Simulation summary

formula; space group; case; theory; remark; result
Rb2Pt4SeS5; Cm; -; hybrid DFT (HSE06); -; formation energy per atom -0.8 eV atom⁻¹
Mn₂Fe₅Ni₇; P4/mmm; -; TM; -; "density of states N(E) averaged over approximately EF ± 0.4 eV 0.892 states/eV per atom; spin polarisation of the electronic states near the Fermi level 3.56 %; largest single-site spin moment (m_max) 2.602 μB"
Sc4AgCu2Al; R-3m; -; r2SCAN-L; -; density of states N(E) averaged over approximately EF ± 0.4 eV 0.804 states/eV per atom
Y₅ScSiSe₃S₂; Cm; -; DFT-PBEsol; -; mean atomic volume 22 A^3/atom
Pt3Sn; P63/mmc; (0001) surface, 6.9 Å film; hybrid DFT (HSE06); -; density of states N(E) averaged over approximately EF ± 0.2 eV 0.658 states/eV per atom
Pt₈Ag(0001) surface; P3̄1m; 13.6 Å thick layer; EAM (force field); -; γ_surf 2.3 J/m²
Zn₂GaPN₄(100) surface; I4̄; 11.1 Å thick layer; DFT-PBEsol; -; γ_surf 2.8 J/m²
Co₂Pt; P3̄m1; Cu_Pt defect, 11.1% Cu doping; DFT-PBEsol; -; "cell parameter a 2.599 Å; c lattice constant 6.215 Å; mean distance between the dopant and its 12 nearest neighbours 2.606 Å; change in average atomic volume -1.239 %"
In2Al2PSb3; Pm; neutral In vacancy (next to 1 P and 3 Sb), 32-atom cell, from the pure elements; PET-OMat-S (machine-learned potential); -; defect formation enthalpy ΔHf 1.5 eV
Rb4SSe; R-3m; (11-20) surface, 11.0 Å film; TASK; doubtful: the result may have an error that comes from the set-up or the analysis; calculated minimum direct band gap 3.002 eV
Zr₂Se₃Te; C2/m; neutral V_Se defect (site 3 of 3), relative to the pure elements, supercell of 36 atoms; DFT (LDA); doubtful: it includes the strain energy of another functional's geometry; defect formation enthalpy ΔHf 2.8 eV
ZrNH; F4̄3m; -; hybrid DFT (HSE06); -; mean atomic volume 10 A^3/atom
MnPt₆Ni₅(001) surface; P2/m; 6.5 Å thick layer; DFT (r2SCAN); doubtful: it includes the strain energy of another functional's geometry; γ_surf 1.7 J/m²
HfGe(100) surface; Cmcm; 9.3 Å thick layer; MACE-MPA-0 (machine-learned potential); -; γ_surf 1.9 J/m²
Ca2YGa6; P6/mmm; (10-10) surface, 19.0 Å film; WC; -; density of states N(E) averaged over approximately EF ± 0.2 eV 0.504 states/eV per atom
AgCuNiSn; R3̄m; neutral V_Ni defect, supercell of 32 atoms; DFT-PBEsol; -; density of states N(E) averaged over approximately EF ± 0.4 eV 0.408 states/eV per atom
chalcopyrite ZnSnP₂; I4̄2d; Se_Sn defect, 1 out of 10; SevenNet-0 (machine-learned potential); -; substitution energy E_sub 0.8 eV
Ti₄AlN₂O; Amm2; -; DFT (r2SCAN); -; mean atomic volume 11 A^3/atom
Ba₂MgPd₄In₃; C222; Rb_Ba defect, 1 out of 6; DFT-PBEsol; -; density of states N(E) averaged over approximately EF ± 0.4 eV 0.512 states/eV per atom
Ca₃Cu₂Zn₂P₄; P3̄m1; Si_P defect (3-fold site), 1 out of 12; DFT-PBEsol; -; calculated energy separation between the highest filled and lowest empty states 0.000 eV
CaHf4S8; R-3m; neutral S vacancy (3-fold site), 26-atom cell, from the pure elements; r2SCAN+SOC; doubtful: it includes the strain energy of another functional's geometry; defect formation enthalpy ΔHf 4.5 eV
IrPdSi2; P21/m; -; DFT (r2SCAN); -; "density of states N(E) averaged over approximately EF ± 0.2 eV 0.215 states/eV per atom; modulus of rigidity (Hill average) 90.82 GPa; VRH Young's modulus 235.5 GPa; isotropic Poisson ratio (VRH) 0.296; polycrystalline longitudinal elastic wave velocity vl 5.582 km/s; transverse sound velocity vt of the polycrystalline aggregate 3.003 km/s"
VW2Cr3; P4/mmm; (101) surface, 11.2 Å film; hybrid DFT (HSE06); -; calculated band-gap energy 0.0 eV
FrRbCu2Te2; Cm; -; hybrid DFT (HSE06); -; "cell parameter a 14.55 Å; unit cell dimension b 4.440 Å; c lattice constant 6.797 Å"
MgIrZn; -; film with its surfaces parallel to the (110) planes, t ≈ 9 Å, outermost Mg atoms replaced with Cd; hybrid DFT (HSE06); -; density of states N(E) averaged over approximately EF ± 0.2 eV 0.326 states/eV per atom
Sr₂Pt₃PdAl₄; P4̄m2; neutral V_Al defect (site 1 of 3), relative to the pure elements, supercell of 30 atoms; hybrid DFT (HSE06); doubtful: it includes the strain energy of another functional's geometry; defect formation enthalpy ΔHf 2.1 eV
InAlSb₂(100) surface; P4̄m2; 11.2 Å thick layer; hybrid DFT (HSE06); -; calculated band-gap energy 1.0 eV
MgHgS2; Pna21; (010) surface, 12.2 Å film; HSE12s; -; calculated band-gap energy 2.8 eV
ReCr₂O₆(100) surface; P4₂/mnm; 4.5 Å thick layer; r2SCAN+rVV10; doubtful: it includes the strain energy of another functional's geometry; γ_surf 1.9 J/m²
AuGaTe₂; I4̄2d; -; DFT (LDA); -; formation energy per atom 0.0 eV atom⁻¹
ZrSi2O6; C2/c; (001) surface, 5.1 Å film; DFT-PBEsol; -; calculated band-gap energy 3.5 eV
MgTiCuIn; P4mm; (110) surface, 4.3 Å film; DFT-PBEsol; -; density of states N(E) averaged over approximately EF ± 0.2 eV 0.964 states/eV per atom